HfTe₄ [No. 124]
functional: HSE06
ΔHf: -0.61 eV atom⁻¹

Ba2SmInSe5 [Cmc21]
functional: r2SCAN+rVV10
lattice contribution to the thermal conductivity along a at 300 K (Boltzmann transport, r2SCAN functional): 2.97 W m⁻¹ K⁻¹
b-axis κl at T = 300 K obtained by solving the BTE with the r²SCAN functional: 0.89 W m⁻¹ K⁻¹
κL along c at 300 K (r2SCAN-BTE): 1.21 W m⁻¹ K⁻¹
phonon mean-free-path at a normalised accumulated thermal conductivity of 0.5 at 300 K (Peierls–Boltzmann equation, r²SCAN): 22.3 nm
r2SCAN-BTE orientationally averaged lattice thermal conductivity at 300 K in the isotopically pure limit: 1.71 W m⁻¹ K⁻¹
four-phonon scattering rate of heat-carrying phonons normalized to their total rate at 300 K (Boltzmann equation, r2SCAN functional): 6.8 %

ZrTe₄ [No. 11]
functional: r2SCAN+rVV10
density ρ: 5.93 g cm⁻³
energy above the lowest-energy combination of other phases: 24 meV atom⁻¹
cohesive energy: 3.82 eV atom⁻¹

IrAg7 [Fm-3m]
functional: Meep, on r2SCAN
wire-grid PER at 365 nm: 19.3 dB
365 nm transmittance as a wire-grid polarizer: 64 %

BaPd₂S₄ [No. 11]
functional: r2SCAN
ΔHf: -1.01 eV atom⁻¹

Fe₄AlSi₃ [No. 123]
functional: r2SCAN
magnetic moment: 0.00 Bohr magnetons per atom

Sc3BO6 [Pnma], (021) surface
functional: r2SCAN+rVV10
surface energy per unit area: 1.58 J/m^2

Y₁₀Ta₄O₂₅ [No. 6]
functional: HSE06
calculated band-gap energy: 4.89 eV